{"formula": "Rb4CaNp3O12", "sg": "Im-3m", "xc": "r2SCAN meta-GGA", "energy of formation [eV per atom]": -2.90}
{"formula": "Y5BiSb4", "sg": "Immm", "xc": "r2SCAN+rVV10", "energy of formation [eV per atom]": -1.35}
{"formula": "ScHfZrAl", "sg": "Pmmm", "xc": "r2SCAN meta-GGA", "energy of formation [eV per atom]": -0.24}
{"formula": "NaAu3HfTe4", "sg": "P-43m", "xc": "r2SCAN+rVV10", "energy of formation [eV per atom]": -0.45}
{"formula": "VMoB2", "sg": "Amm2", "xc": "r2SCAN meta-GGA", "energy of formation [eV per atom]": -0.74}
{"formula": "Ba2Mg4InSi3", "sg": "P-4m2", "xc": "r2SCAN meta-GGA", "energy of formation [eV per atom]": -0.35}
{"formula": "L10 CoPd", "xc": "r2SCAN meta-GGA", "energy of formation [eV per atom]": 0.06}
{"formula": "L10 TaIr", "xc": "r2SCAN meta-GGA", "energy of formation [eV per atom]": -0.65}